First-principles data

Compound	Symmetry	Case	Theory	Paramagnet's gap by DMFT [eV]	Paramagnet's largest lasting local moment along one axis by DMFT [μB]	Largest instantaneous local moment along one axis by DMFT [μB]
MnNiZn	I4mm	double counting: fixed, kelvin: 600	PBEsol+DMFT at 600 K with a fixed double counting, paramagnetic	0.0	3.4	3.56
tetragonal Be2CoS3	#119	double counting: following, kelvin: 600	PBEsol+DMFT at 600 K, paramagnetic	2.5	2.7	2.80